Q: What does r2SCAN give for TaVCr in Imma?
A: The field gradient Vzz (Ta) is 3.28 ×10²¹ V/m², the field gradient's asymmetry (Ta) is 0.74, the quadrupole coupling size (Ta) is 251 MHz, the highest NQR line (Ta) is 50.7 MHz, the field gradient Vzz (V) is -0.61 ×10²¹ V/m² and the field gradient's asymmetry (V) is 0.39.

Q: What does r2SCAN+rVV10 give for ReTeSeCl4 in I-4?
A: The field gradient Vzz (Re) is -8.06 ×10²¹ V/m², the field gradient's asymmetry (Re) is 0.24, the quadrupole coupling size (Re) is 378 MHz, the highest NQR line (Re) is 112 MHz, the field gradient Vzz (Te) is -95.8 ×10²¹ V/m² and the field gradient's asymmetry (Te) is 0.14.

Q: What does r2SCAN give for LuAgPb in P-62m?
A: The field gradient Vzz (Lu) is -7.12 ×10²¹ V/m², the field gradient's asymmetry (Lu) is 0.99, the quadrupole coupling size (Lu) is 601 MHz, the highest NQR line (Lu) is 115 MHz, the field gradient Vzz (Ag) is -0.69 ×10²¹ V/m² and the field gradient's asymmetry (Ag) is 0.49.

Q: What does r2SCAN give for K2Li4UO6 in P-3m1?
A: The field gradient Vzz (O) is -1.67 ×10²¹ V/m², the field gradient's asymmetry (O) is 0.81, the quadrupole coupling size (O) is 1.03 MHz and the highest NQR line (O) is 0.282 MHz.